Computed values

formula	space group	system	theory	result
NiC2N2SeS	Cm, no. 8	-	PBEsol+DMFT	largest long-lived d-shell local moment in the paramagnetic state 1.749 μB; largest instantaneous d-electron local moment 1.835 μB
Ca2Ni4PAs3	C222	Sn substituting for As (4-fold site), 1 in 9	DFT-PBEsol	density of electronic states g(E) within roughly 0.4 eV on either side of the Fermi level 0.569 states/eV per atom
SnFe8Hf3	Cm, no. 8	Cu_Fe center (site 2 of 4), 1 of 24 replaced	DFT-r2SCAN	density of electronic states g(E) within roughly 0.4 eV on either side of the Fermi level 0.595 states/eV per atom; spin polarization near the Fermi level -19.37 %; net μ_spin per cell 43.95 μB; largest on-site spin moment 2.329 μB
Zn3Sr2O5 (0 1 0)	Immm, no. 71	8.4 Å thick layer	DFT-PBEsol	calculated Eg^dir 1.721 eV
CdV2Br6	C2/m, no. 12	-	r2SCAN+D3(BJ)	net magnetization 0.67 μB/atom
Ni7Pd	P4/mmm, no. 123	-	PET-OMat-S (machine-learned potential)	formation enthalpy 0.03 eV/atom
Ni8PtCo4	C2/m, no. 12	-	DFT-PBEsol	cell volume per atom 10.8 Å^3/atom
AlCrF6	R-3, no. 148	-	N12	largest on-site spin moment 2.760 μB
dolomite-type BaB2SnO6	-	-	r2SCAN0	calculated largest energy gap near the Fermi level 6.900 eV; calculated energy gap between occupied and unoccupied states 6.900 eV
Mg2SiO4	Fddd	(010) surface, 7.0 Å film	optB88-vdW	electron affinity 3.95 eV
CuAg5	-	(010)-oriented film, ~8 Å thick ({11-20} of the parent hexagonal lattice), outermost Ag replaced by Cd	DFT-r2SCAN	work function Φ 3.89 eV
Be2Hf	P6/mmm	(11-20) surface, 3.8 Å film	DFT-PBEsol	work function Φ 4.31 eV
Au3Pt	-	(110)-oriented film, slab thickness ca. 8 Å, Miller indices {100} referred to the underlying cubic lattice	DFT-PBEsol	work function Φ 5.38 eV
Zn3Mg2S4Se (0 1 0)	Imm2, no. 44	7.8 Å thick layer	DFT-r2SCAN	surface formation energy 0.56 J/m^2
PdCaAs2	P21/m, no. 11	-	DFT-HSE06	density of electronic states g(E) within roughly 0.4 eV on either side of the Fermi level 0.267 states/eV per atom
GeSiO4	Cmmm, no. 65	As_O center (next to 2 Ge and 1 Si), 1 of 32 replaced	HISS	calculated largest energy gap near the Fermi level 2.795 eV; calculated energy gap between occupied and unoccupied states 2.795 eV; net μ_spin per cell 1 μB; largest on-site spin moment 0.404 μB